First-principles data

Sb4GaVO10 [Cm], -2.4% biaxial strain in the (001) plane; PET-OMat-S (machine-learned potential); strain energy per atom: 6.104 meV per atom; ⟨σ_∥⟩ (tension positive): -2.802 GPa